With GGA-PBEsol, we obtain for a Sb-for-Sn substitution (3-fold site) in Ge2Si3C3Sn2 (R3m) (1 in 8) an electronic DOS in a window of about ±0.4 eV centered on the Fermi energy of 0.151 states/eV per atom.
With r2SCAN meta-GGA, we obtain for Ta4CN (P21/m) an electronic DOS in a window of about ±0.4 eV centered on the Fermi energy of 0.360 states/eV per atom.
Calculations on an As-for-Se substitution (next to 3 W) in TaWSe4 (P-6m2) (under +0.5% of biaxial strain in the (0001) plane, 25% As) with DFT-LDA yield an electronic DOS in a window of about ±0.4 eV centered on the Fermi energy of 0.630 states/eV per atom.
Calculations on a Sb-for-Ge substitution (3-fold site) in Ge2SiC (P3m1) (1 in 18) with GGA-PBEsol yield an electronic DOS in a window of about ±0.4 eV centered on the Fermi energy of 0.186 states/eV per atom.
With GGA-PBEsol, we obtain for a neutral Pt vacancy defect (site 4 of 4) in Pt10PbSnSi2 (Pmmm) (28-atom cell) an electronic DOS in a window of about ±0.4 eV centered on the Fermi energy of 0.247 states/eV per atom.
Calculations on a neutral C-on-N antisite in Nb2CN (Pmmn) (32-atom cell) with r2SCAN meta-GGA yield an electronic DOS in a window of about ±0.4 eV centered on the Fermi energy of 0.372 states/eV per atom.
Calculations on CoAgGe2 (Pmc21) with GGA-PBEsol yield an electronic DOS in a window of about ±0.4 eV centered on the Fermi energy of 0.454 states/eV per atom.
With PBE+D3(BJ), we obtain for ordered HfS0.5Se0.5Te (P3m1) an electronic DOS in a window of about ±0.4 eV centered on the Fermi energy of 0.223 states/eV per atom.
Calculations on a neutral Al vacancy defect (site 3 of 4) in IrAl (P3m1) (under -3% of biaxial strain in the (0001) plane, 32-atom cell) with BLYP yield an electronic DOS in a window of about ±0.4 eV centered on the Fermi energy of 0.545 states/eV per atom.
Calculations on Fe substituting for Co in Co2NiSi6 (P-3m1) (25% Fe) with GGA-PBEsol yield an electronic DOS in a window of about ±0.4 eV centered on the Fermi energy of 0.308 states/eV per atom.
With GGA-PBEsol, we obtain for a Mg-for-Li substitution (site 1 of 2) in Li2AgF4 (C2/c) (12.5% Mg) (remark: doubtful: the average over energy may be far from the value at the Fermi level itself, and can even change the other way) an electronic DOS in a window of about ±0.4 eV centered on the Fermi energy of 0.359 states/eV per atom.
With GGA-PBEsol, we obtain for Si substituting for Sb in Au5Sb (R32) (1 in 4) (remark: doubtful) an electronic DOS in a window of about ±0.4 eV centered on the Fermi energy of 0.289 states/eV per atom.
With LAK, we obtain for Li2AgSn (F-43m) an electronic DOS in a window of about ±0.4 eV centered on the Fermi energy of 0.246 states/eV per atom.
Calculations on Sr substituting for Ca in CaPt5 (P6/mmm) (1 in 6) with GGA-PBEsol yield an electronic DOS in a window of about ±0.4 eV centered on the Fermi energy of 0.667 states/eV per atom.
Calculations on a C-for-N substitution (next to 5 Hf and 1 Ti) in ordered Hf0.5Ti0.5N (P4/nmm) (25% C) with GGA-PBEsol yield an electronic DOS in a window of about ±0.4 eV centered on the Fermi energy of 0.346 states/eV per atom.
With GGA-PBEsol, we obtain for a Si-for-As substitution (next to 4 Nb and 2 Ta) in ordered Ta0.25Nb0.75As0.5P0.5 (Pmm2) (25% Si) (remark: doubtful) an electronic DOS in a window of about ±0.4 eV centered on the Fermi energy of 0.339 states/eV per atom.
With GGA-PBEsol, we obtain for a La-for-Y substitution in B2 YCu (3.7% La) an electronic DOS in a window of about ±0.4 eV centered on the Fermi energy of 0.685 states/eV per atom.
Calculations on a Ti-for-Zr substitution in zirconium nitride (P6_3/mmc) (1 in 18) with r2SCAN meta-GGA yield an electronic DOS in a window of about ±0.4 eV centered on the Fermi energy of 0.271 states/eV per atom.
With r2SCAN meta-GGA, we obtain for ordered Ta0.75Nb0.25S2 (P-3m1) an electronic DOS in a window of about ±0.4 eV centered on the Fermi energy of 0.463 states/eV per atom.
With r2SCAN meta-GGA, we obtain for a P-for-S substitution in lautite (CuAsS) (1 in 8) an electronic DOS in a window of about ±0.4 eV centered on the Fermi energy of 0.147 states/eV per atom.
Calculations on a neutral Mo-on-W antisite (site 1 of 2) in NbW2MoSe8 (Pmm2) (24-atom cell) with GFN1-xTB (tight binding) yield an electronic DOS in a window of about ±0.4 eV centered on the Fermi energy of 0.304 states/eV per atom.
Calculations on PtTeSe (P3m1) with revTPSS yield an electronic DOS in a window of about ±0.4 eV centered on the Fermi energy of 0.318 states/eV per atom.
Calculations on KBiPb (Imma) with r2SCAN meta-GGA (remark: doubtful: the k-mesh, or the interpolation on it, may be too coarse) yield an electronic DOS in a window of about ±0.4 eV centered on the Fermi energy of 0.361 states/eV per atom.
With GFN1-xTB (tight binding), we obtain for NbMoS3 (P21/m) an electronic DOS in a window of about ±0.4 eV centered on the Fermi energy of 0.492 states/eV per atom.
With r2SCAN meta-GGA, we obtain for a Pd-for-Rh substitution in Li4RhH4 (I4/m) (1 in 4) an electronic DOS in a window of about ±0.4 eV centered on the Fermi energy of 0.114 states/eV per atom.
With GGA-PBE, we obtain for a C-for-N substitution (site 3 of 3) in ordered Hf0.6Zr0.4N (Immm) (20% C) an electronic DOS in a window of about ±0.4 eV centered on the Fermi energy of 0.292 states/eV per atom.
Calculations on a neutral Ti vacancy defect in TiPtSe4 (P-3m1) (24-atom cell) with SCAN yield an electronic DOS in a window of about ±0.4 eV centered on the Fermi energy of 0.367 states/eV per atom.
With AM05, we obtain for a neutral N interstitial defect in Sc4Ir7Si6 (Im-3m) (34-atom cell) an electronic DOS in a window of about ±0.4 eV centered on the Fermi energy of 0.398 states/eV per atom.
With r2SCAN meta-GGA, we obtain for ordered Na0.5Li0.5Ga4 (C2/m) an electronic DOS in a window of about ±0.4 eV centered on the Fermi energy of 0.194 states/eV per atom.
With SCAN, we obtain for NbSi2C3 (P3m1) an electronic DOS in a window of about ±0.4 eV centered on the Fermi energy of 0.334 states/eV per atom.
Calculations on yttrium dodecaboride (Fm-3m) with r2SCAN meta-GGA (remark: doubtful) yield an electronic DOS in a window of about ±0.4 eV centered on the Fermi energy of 0.072 states/eV per atom.
Calculations on a F-for-O substitution (site 3 of 5) in Nb3HfO8 (Immm) (1 in 16) with optB88-vdW yield an electronic DOS in a window of about ±0.4 eV centered on the Fermi energy of 0.311 states/eV per atom.